compound, space group, system, method, remark, E_surf [J/m2]
monoclinic WHfBaN4, P21/m, "(110) face, 7.9 Å film", PET-OMAD-S (machine-learned potential), -, 0.9
orthorhombic magnesium sesquicarbide (Mg2C3), Pnnm, "(100) face, 15.8 Å film", HSE06, -, 1.4
orthorhombic Ce2Si7, Cmmm, "(110) face, 11.4 Å film", PBEsol, -, 1.2
monoclinic Zn2SrK2S4, C2/m, "(010) face, 6.0 Å film", PET-OMat-S (machine-learned potential), -, 0.5
tetragonal SnTi3C, P4/mbm, "(100) face, 11.8 Å film", HSE06, doubtful: it includes the strain energy of another functional's geometry, 2.1
Ti4SiC2Sb, P-6m2, "(11-20) surface, 7.8 Å film", optPBE-vdW, doubtful: it includes the strain energy of another functional's geometry, 1.9
BaLaAgS3, P21/m, "(010) surface, 4.2 Å film", r2SCAN+D4+SOC, doubtful: it includes the strain energy of another functional's geometry, 0.6
antifluorite dimagnesium carbide, -, "(111) face, 15.7 Å film", HSE12s, doubtful: it includes the strain energy of another functional's geometry, 1.0
orthorhombic Ni3V2, Cmcm, "(001) face, 8.2 Å film", HSE06, doubtful: it includes the strain energy of another functional's geometry, 2.3
rhombohedral BiY2Te, R-3m, "(11-20) face, 8.7 Å film", SG4, doubtful: it includes the strain energy of another functional's geometry, 0.9
orthorhombic AgRbO2, Cmcm, "(100) face, 9.3 Å film", PBEsol, -, 0.2
tetragonal Al2AgCo, I-4m2, "(100) face, 9.1 Å film", HSE06, doubtful: it includes the strain energy of another functional's geometry, 1.6
trigonal AlCu2, P-3m1, "(10-10) face, 3.6 Å film", EAM (force field), -, 1.4
monoclinic Hg3Se2Te, Cc, "(010) face, 20.0 Å film", PET-OMAD-S+D3(BJ) (machine-learned potential), -, 0.4
YGaSe2, R-3m, "(11-20) surface, 10.1 Å film", r2SCAN, -, 0.7
CdZn2STe2, P3m1, "(11-20) surface, 4.2 Å film", HSE12, doubtful: it includes the strain energy of another functional's geometry, 0.2
orthorhombic Zn2PdBa, Cmcm, "(001) face, 15.1 Å film", r2SCAN+SOC, doubtful: it includes the strain energy of another functional's geometry, 0.7
cubic barium disilicide, -, "(001) face, 15.0 Å film", LDA, doubtful: it includes the strain energy of another functional's geometry, 0.9
orthorhombic MoZrSi, Pnma, "(001) face, 8.2 Å film", MS-B86bl, doubtful: it includes the strain energy of another functional's geometry, 2.5
hexagonal In3RhCa2, P63/mmc, "(10-10) face, 10.2 Å film", PBEsol, -, 0.8
orthorhombic CrWB, Immm, "(100) face, 6.1 Å film", r2SCAN, -, 4.2
YCu4As2, P42/mnm, "(100) surface, 11.0 Å film", rMS-RPBEl, doubtful: it includes the strain energy of another functional's geometry, 1.0
rhombohedral Ir3Fe2, R-3m, "(10-11) face, 9.2 Å film", r2SCAN, -, 2.7
orthorhombic Al2NiLu, Cmcm, "(001) face, 13.5 Å film", HSE06, doubtful: it includes the strain energy of another functional's geometry, 2.0
tetragonal PdRh3, P4/mmm, "(110) face, 7.6 Å film", PET-OMat-S (machine-learned potential), -, 2.2
monoclinic Y5CS5, C2/m, "(010) face, 8.1 Å film", r2SCAN, -, 0.7
hexagonal lead telluride (PbTe), P63/mmc, "(11-20) face, 6.7 Å film", PET-OMat-S (machine-learned potential), -, 0.4
tetragonal Co4TiGe6, I-42m, "(001) face, 12.7 Å film", r2SCAN+rVV10, doubtful: it includes the strain energy of another functional's geometry, 1.7
orthorhombic Rh5Sc6Ge, Immm, "(001) face, 20.5 Å film", r2SCAN+rVV10, -, 1.9
orthorhombic Cu3Ba2O5, Immm, "(010) face, 5.9 Å film", HSE06, doubtful: it includes the strain energy of another functional's geometry, 0.7
Pb4S2SeTe, R-3m, "(10-10) surface, 5.0 Å film", r2SCAN+rVV10, -, 0.4
monoclinic Ga2Au4Y3, C2/m, "(010) face, 4.5 Å film", MACE-MPA-0 (machine-learned potential), -, 1.0